Task: estimate the DD-PBE0 + transition-state theory with r2SCAN prefactors result for a-Ga₂O₃:H_i (180-atom supercell, sample 5) (remark: a learned potential made the glass; the activation energy is too high, to judge by measurements).
Answer: log10 of the defect's diffusivity in cm²/s (charge +1, at 100 °C) -19.1, log10 of the defect's diffusivity in cm²/s (charge +1, at 200 °C) -15.4, log10 of the defect's diffusivity in cm²/s (charge +1, at 300 °C) -13.0 and log10 of the defect's diffusivity in cm²/s (charge +1, at 400 °C) -11.3

Q: What does TASK on r2SCAN+rVV10 geometries give for a short-circuited TiN(111)/Al₀.₆₇Sc₀.₃₃N(0001)/TiN(111) capacitor with a wurtzite film and Ti-terminated electrodes (8 cation planes thick, ordered alloy with zigzag chains of the rarer cation, rock-salt TiN strained to fit the film, single domain, with Y in place of all the outermost cations at its top interface, polarized away from the top interface) (remark: not checked against measurements; the electrode is strained by up to 5.6%; carriers spilled into the film in r2SCAN+rVV10, so barriers and fields reflect a pinned band edge, not the interface)?
A: The shift of the top interface's electron barrier from the stoichiometric interface's is -1.73 eV.

Q: What does ωB97M-V/SMD//B3LYP-D4 give for the first transition state in the aqueous cleavage of the Si-N bond of SiF2-NH in the ring SiF2NH(SiH2NH)3 (a cluster model of silicon nitride) by F⁻ (3 further explicit waters, etchant at 1 mol/L, associative path; at this point: Si-O forms and H transfer)?
A: The Si-N Wiberg bond order (bond to the leaving group) is 0.79, the intrinsic atomic orbital charge on the central Si is 1.90 e, the intrinsic atomic orbital charge on the leaving N is -1.19 e and the Si-O Wiberg bond order (forming bond) is 0.20.

Q: What does r2SCAN+rVV10 give for the band of the rock of CH3 bonded to Al (the higher in wavenumber of 2 such; 2 modes per cell) at the reacting site after the step O-SiMe3* + AlMe3 → O-AlMe2* + SiMe4 (earlier: SiMe3(NMe2) binds at O-H and loses NMe2 as HNMe2) on hydroxylated α-Al2O3(0001), with 15.3 bridging OH per nm² (1.4 nm² cell) (remark: such values missed their lab check in r2SCAN+rVV10; the product may have lower forms)?
A: The harmonic wavenumber (intensity-weighted mean) is 727 cm-1.

Task: estimate the HSE06 result for one F atom replacing one O atom in amorphous Ga-Zn oxide (Ga:Zn atomic ratio 5:1) (O site originally coordinated by three Ga at 1.84, 1.88 and 1.90 Å, Fermi level at the CBM, relative to ½F₂ and ½O₂) (remark: a learned potential made the glass; not checked against measurements; one site in one model; includes a lasting rearrangement of the glass).
Answer: formation energy (charge -1) 0.32 eV

Task: estimate the rev-vdW-DF2 result for an ordered monolayer of the phosphonic acid C11H26NO3P (R-PO(OH)2 → RPO3H* + ½ H2, R = 11-aminoundecyl) on clean Ag(111) (molecules packed at 3.97 per nm², 2 to a cell) (remark: this kind of calculation missed its lab check; such tilts were far too large).
Answer: mean tilt of the tails from the surface normal 45 degrees

Task: estimate the r2SCAN+rVV10//rev-vdW-DF2 result for the reaction Mo((CH3)3CN)2(N(CH3)2)2* → Mo(CH3C(CH2)(CH3)N)((CH3)3CN)(N(CH3)2)2* + H* on Mo(321) precovered with 3.0 N(CH3)2 per nm² (supercell area of 1.67 nm²) (remark: the same calculation in rev-vdW-DF2 missed its lab check on clean surfaces' barriers; it binds differently on the clean surface; the top lies below the separated reactants or products).
Answer: energy of the transition state less that on the clean surface, both relative to the gas 3.93 eV

Q: What does PBEsol give for the band of the antisymmetric C-H stretch of CH3 bonded to Al (2 modes per cell) at the reacting site after the step AlMe2(OiPr) → AlMe(OiPr)* + Me* on clean Ru(0001) (1.0 nm² surface cell) (remark: such values missed their lab check in r2SCAN+rVV10; the product may have lower forms)?
A: The harmonic wavenumber (intensity-weighted mean) is 3040 cm-1.

Q: What does r2SCAN+rVV10//rev-vdW-DF2 give for Cu(hfac)(cod) adsorbed on Al/Cu-terminated η2-CuAl(001) (axes b < c < a) (cod: 1,5-cyclooctadiene, hfac: hexafluoroacetylacetonate) (remark: the same calculation in rev-vdW-DF2 missed its lab check; an adsorbed state has a lower form, perhaps behind a barrier; some starts fell apart, so it may be short-lived)?
A: The adsorption energy (negative if bound) is -3.56 eV and the formation energy (against Cu(s), CH4(g), H2O(g), HF(g) and H2(g)) is 16.17 eV.

Task: estimate the transition-state theory with Eckart tunneling on ωB97M-V//ωB97X-D3(BJ) result for Ga(C₂H₅)₃ + CH₃C(O)OH → Ga(CH₃C(O)O)(C₂H₅)₂ + C₂H₆ (protonolysis, gas phase) (remark: this method missed its lab check on rates; overstated, as the saddle lies below the reactants).
Answer: log10 of the reaction probability per collision (100 °C, high-pressure limit) -1.6, log10 of the reaction probability per collision (200 °C, high-pressure limit) -2.5, log10 of the reaction probability per collision (300 °C, high-pressure limit) -3.2 and log10 of the reaction probability per collision (400 °C, high-pressure limit) -3.6

Task: estimate the HSE06 on r2SCAN geometries result for an O atom (bonded to 2 In and 2 Ga; to 1 In and 2 Ga without the defect; 3.42 Å from the defect) at an O vacancy (charge +2; the missing O was bonded to 1 In and 2 Ga; nearest metals Ga at 2.0 Å, In at 2.0 Å, Ga at 3.0 Å, Ga at 3.1 Å and Ga at 3.5 Å) in amorphous oxide with a metal composition of In:Ga:Zn = 2:3:1 (remark: such values missed their lab check; a learned potential made the glass).
Answer: quadrupole coupling C_Q of ¹⁷O -1.94 MHz

Q: What does r2SCAN+rVV10 give for the reaction O-H* + TiCl4 → O-TiCl3* + HCl (first ligand exchange) on GaN(0001) with every top Ga atom capped, three in four by OH and one in four by H₂O (1.05 nm² supercell) (remark: this method missed its lab check on barriers; a higher saddle may lie on the way; other bonds change too; the polar slab has an unscreened field; the saddle may be that of another motion)?
A: The activation barrier (from the adsorbed state) is 1.38 eV, the transition-state energy (relative to the separated reactants) is -0.13 eV, the reverse barrier (from an intermediate) is 1.58 eV and the overall barrier (largest rise from any state to a later one, desorption included) is 1.38 eV.

Q: What does PBE0-D4//rev-vdW-DF2 give for the sublimation 1/2 Ga2(CH2SiMe3)4(OSiMe3)2(s) → GaC11H31OSi3(g) (CH2SiMe3 has SMILES C[Si](C)(C)[CH2-]) (molecular crystal, SG P1̄, 2 f.u./primitive cell, hypothetical packing modeled on the In analog) (remark: the same calculation in rev-vdW-DF2 missed its lab check on differences between like compounds)?
A: The static sublimation energy (no vibrations) is 157.8 kJ/mol and the sublimation enthalpy at 298 K (estimated as the static energy minus 2RT) is 152.8 kJ/mol.

Q: What does DD-r2SCAN give for a W–H defect pair (W_Hf–Hᵢ) in monoclinic hafnium oxide (total magnetic moment 1 μB for q = 0 and 2 μB for q = -1)?
A: The mass-weighted displacement ΔQ between the charge states (0/-1) is 3.32 amu^½ Å and the largest displacement of an atom between the charge states (0/-1) is 0.27 Å.

Q: What does r²SCAN give for an In atom (neighbours O at 2.04, 2.07, 2.08 and 2.08 Å; nearest metal Ga at 3.37 Å; 4.01 Å from the defect) at an O vacancy with one H 2.2 Å away (charge 0; as H on metal; the missing O was bonded to 3 Ga; the metals nearest to the vacant site are Ga at 1.6 Å, Ga at 1.7 Å, Ga at 2.4 Å, Ga at 3.7 Å and Ga at 3.7 Å) in amorphous oxide with a metal composition of In:Ga:Zn = 1:4:1 (remark: not checked against measurements; a learned potential made the glass; this method's Ga and In couplings were 30 to 70% too small in two measured radicals; the isotropic part lacks core polarization; this form is never the stable one in HSE06)?
A: The isotropic ¹¹⁵In hyperfine coupling is 15.5 MHz, the principal ¹¹⁵In hyperfine value (smallest in size) is 15.2 MHz, the principal ¹¹⁵In hyperfine value (middle in size) is 15.4 MHz and the principal ¹¹⁵In hyperfine value (largest in size) is 15.8 MHz.

Task: estimate the DD-r2SCAN + one-dimensional multiphonon theory with HSE06 coupling result for a Bi atom occupying an In lattice site in indium phosphide (total magnetic moment 1 μB for q = +1 and 0 μB for q = 0) (remark: other routes probably dominate; such values missed their lab check badly, and real capture can be far faster).
Answer: direct multiphonon capture cross-section at 300 K (electron capture at charge +1) 1.3e-18 cm²